MnGaGe (space group P4/nmm), cadmium incorporated on the germanium sublattice, site fraction 1/8 | DFT-r2SCAN | DOS within ~0.4 eV of EF: 0.439 states/eV per atom | spin polarisation near the Fermi level: 6.39 % | net μ_spin per cell: 18.84 Bohr magnetons | largest single-site spin moment (m_max): 2.689 Bohr magnetons